DFT results

The (11-20) facet of LiFeSSe (P3m1, #156) (3.5 Å thick layer) was studied in DFT (r2SCAN) (remark: doubtful), where its γ_surf equals 0.1 J/m2.
Within DFT-PBEsol, the (001) facet of MoPt2-type VPt₂ (4.2 Å thick layer) (remark: doubtful: it includes the strain energy of another functional's geometry) is found to have a γ_surf of 2.8 J/m2.
Within SevenNet-0 (machine-learned potential), the (11-20) facet of magnesium zinc oxide MgZnO₂ (R3m, #160) (6.5 Å thick layer) is found to have a γ_surf of 1.1 J/m2.
The (111) facet of vacancy-ordered double perovskite Cs₂TeI₆ (13.4 Å thick layer) was studied in MACE-MPA-0 (machine-learned potential), where its γ_surf equals 0.0 J/m2.
Within DFT (r2SCAN), the (11-20) facet of Cd₃Hg₂S₄Se (R3m, #160) (8.5 Å thick layer) (remark: doubtful: it includes the strain energy of another functional's geometry) is found to have a γ_surf of 0.3 J/m2.
Within rev-vdW-DF2, the (100) facet of iron arsenide FeAs₂ (Pnnm, #58) (15.8 Å thick layer) (remark: doubtful) is found to have a γ_surf of 2.3 J/m2.
The (100) facet of ZnSiO₃ (C2/m, #12) (5.0 Å thick layer) was studied in MACE-MPA-0+D3(BJ) (machine-learned potential), where its γ_surf equals 1.6 J/m2.
Within DFT (r2SCAN), the (010) surface of TaAsP (C2/m) (6.7 Å film) is found to have a γ_surf of 1.9 J/m2.
Within DFT-PBEsol, the (010) facet of hafnium titanium nitride HfTiN (Cmmm, #65) (15.1 Å thick layer) (remark: doubtful: it includes the strain energy of another functional's geometry) is found to have a γ_surf of 3.0 J/m2.
Within DFT (LDA), the (001) facet of rock-salt NbC (Fm-3m, #225) (11.2 Å thick layer) (remark: doubtful: it includes the strain energy of another functional's geometry) is found to have a γ_surf of 1.9 J/m2. In experiments on NbC (Fm-3m), the mean surface energy is 2.35 J/m².
The (100) surface of TiW4 (C2/m) (6.5 Å film) was studied in DFT-PBE, where its γ_surf equals 3.5 J/m2.
The (100) surface of NaZnAs (P4/nmm) (8.2 Å film) was studied in PET-OMAD-S+D3(BJ) (machine-learned potential), where its γ_surf equals 0.9 J/m2.